Computed values

Formula; Space group; Functional; Result
Pd2Cu; I4/mmm; r²SCAN; "elastic tensor component C11 270 GPa; elastic tensor component C12 112 GPa; elastic tensor component C13 160 GPa; elastic tensor component C33 202 GPa; elastic tensor component C44 88.9 GPa; elastic tensor component C66 32.4 GPa"
barium iron rhodium oxide (Ba4FeRh2O9); P321; r2SCAN+U; "elastic tensor component C11 171 GPa; elastic tensor component C12 78.8 GPa; elastic tensor component C13 64.5 GPa; elastic tensor component C33 260 GPa; elastic tensor component C44 44.4 GPa; elastic tensor component C14 3.6 GPa"
C24H16Br4Cu2FeN8; P-1; r2SCAN+rVV10; "elastic tensor component C11 31.0 GPa; elastic tensor component C12 18.2 GPa; elastic tensor component C13 13.5 GPa; elastic tensor component C22 42.4 GPa; elastic tensor component C23 14.5 GPa; elastic tensor component C33 37.4 GPa"
Cu5O4(AsO4)2; P-1; r²SCAN; "elastic tensor component C44 22.4 GPa; elastic tensor component C55 51.3 GPa; elastic tensor component C66 44.4 GPa; elastic tensor component C14 -17.5 GPa; elastic tensor component C15 4.3 GPa; elastic tensor component C16 -11.0 GPa"
TiTaSe4; P2/m; r2SCAN+rVV10; elastic tensor component C46 -0.5 GPa
CaAg2P4O12; P4/nbm; r²SCAN; "elastic tensor component C11 117 GPa; elastic tensor component C12 76.7 GPa; elastic tensor component C13 56.8 GPa; elastic tensor component C33 131 GPa; elastic tensor component C44 25.2 GPa; elastic tensor component C66 54.3 GPa"
NbFe2Ni8; C2/m; r²SCAN; "elastic tensor component C44 126 GPa; elastic tensor component C55 56.8 GPa; elastic tensor component C66 125 GPa; elastic tensor component C15 -20.4 GPa; elastic tensor component C25 2.3 GPa; elastic tensor component C35 18.9 GPa"
cobalt tantalum sulfide (Co2Ta9S6); P-62m; r²SCAN; "elastic tensor component C11 204 GPa; elastic tensor component C12 96.4 GPa; elastic tensor component C13 100 GPa; elastic tensor component C33 238 GPa; elastic tensor component C44 74.7 GPa"
PdAg5Au2 intermetallic; Cm; r²SCAN; elastic tensor component C46 0.3 GPa
strontium iridium oxide (Sr3IrO6); R-3; r²SCAN; "elastic tensor component C11 162 GPa; elastic tensor component C12 71.8 GPa; elastic tensor component C13 78.1 GPa; elastic tensor component C33 125 GPa; elastic tensor component C44 30.1 GPa; elastic tensor component C14 0.3 GPa"
CsTbSiS4; P212121; r2SCAN+rVV10; "elastic tensor component C44 12.0 GPa; elastic tensor component C55 7.2 GPa; elastic tensor component C66 16.9 GPa"
lanthanum iridium telluride (La2IrTe); R-3m; r2SCAN+rVV10; "elastic tensor component C11 111 GPa; elastic tensor component C12 46.1 GPa; elastic tensor component C13 52.1 GPa; elastic tensor component C33 110 GPa; elastic tensor component C44 34.6 GPa; elastic tensor component C14 11.2 GPa"
Sc6C3Se2; C2/m; r²SCAN; "elastic tensor component C11 210 GPa; elastic tensor component C12 59.6 GPa; elastic tensor component C13 51.1 GPa; elastic tensor component C22 214 GPa; elastic tensor component C23 51.2 GPa; elastic tensor component C33 174 GPa"
Hf4GaC2As; P-6m2; r²SCAN; "elastic tensor component C11 293 GPa; elastic tensor component C12 82.3 GPa; elastic tensor component C13 105 GPa; elastic tensor component C33 278 GPa; elastic tensor component C44 121 GPa"
BaAgTeF; P4/nmm; r2SCAN+rVV10; "elastic tensor component C11 93.9 GPa; elastic tensor component C12 28.6 GPa; elastic tensor component C13 40.3 GPa; elastic tensor component C33 51.1 GPa; elastic tensor component C44 17.9 GPa; elastic tensor component C66 20.0 GPa"
tau7-Fe2Al3Si3; -; r²SCAN; "elastic tensor component C44 82.3 GPa; elastic tensor component C55 137 GPa; elastic tensor component C66 88.5 GPa; elastic tensor component C15 -16.8 GPa; elastic tensor component C25 -8.3 GPa; elastic tensor component C35 -22.4 GPa"